Calculated properties

[PET-OMAD-S (machine-learned potential)] Sc4In3N7 in R-3m, +2% biaxial strain in the (0001) plane: volume per atom = 12.1 Å^3/atom
[rev-vdW-DF2] S1 Se3 Ta1 W1 in #156, biaxially strained by -1.2% in the (11-20) plane: volume per atom = 20.5 Å^3/atom
[DFT-PBEsol] In1 N2 Y1 in #59: volume per atom = 13.4 Å^3/atom
[DFT-PBEsol] Hf1 Si4 Ti3 in #47, pressurized to 2.5 GPa: volume per atom = 14.6 Å^3/atom